(11-20)-oriented SrAuAs surface [P6_3/mmc], film 11.1 angstroms in thickness / r2SCAN+SOC / γ_surf: 0.85 J/m^2
(001)-oriented V4AgTe8 surface [F-43m], film 10.9 angstroms in thickness / MACE-MPA-0 (machine-learned potential) / γ_surf: 0.20 J/m^2
(100)-oriented IrAsTe surface [Pmn2_1], film 13.8 angstroms in thickness / PBEsol / γ_surf: 1.49 J/m^2
(100)-oriented TiNi2Cu surface [Pmmn], film 8.3 angstroms in thickness / AM05 (remark: doubtful: it includes the strain energy of another functional's geometry) / γ_surf: 2.40 J/m^2
(001)-oriented TlCdBr3 surface [Pnma], film 7.6 angstroms in thickness / SG4 (remark: doubtful: it includes the strain energy of another functional's geometry) / γ_surf: 0.05 J/m^2
(10-10)-oriented Ca5ZnPb3 surface [P6_3/mcm], film 8.1 angstroms in thickness / LDA (remark: doubtful: it includes the strain energy of another functional's geometry) / γ_surf: 0.93 J/m^2
(110)-oriented ScHfCu surface [I4mm], film 11.1 angstroms in thickness / r²SCAN / γ_surf: 1.45 J/m^2
(100)-oriented Cu2MnSiS4 surface [I-42m], film 5.3 angstroms in thickness / PET-OMat-S (machine-learned potential) / γ_surf: 0.42 J/m^2
(010)-oriented CaGa4 surface [C2/m], film 12.1 angstroms in thickness / SCAN+rVV10 (remark: doubtful: it includes the strain energy of another functional's geometry) / γ_surf: 1.11 J/m^2
(010)-oriented ordered In0.2Ga0.8P0.2As0.8 surface [Imm2], film 8.1 angstroms in thickness / r²SCAN / γ_surf: 0.69 J/m^2
(100)-oriented Zr4N5 surface [I4/m], film 10.8 angstroms in thickness / MACE-MPA-0 (machine-learned potential) / γ_surf: 1.58 J/m^2
(010)-oriented Ir3B2 surface [Fdd2], film 9.0 angstroms in thickness / MACE-MPA-0 (machine-learned potential) / γ_surf: 2.56 J/m^2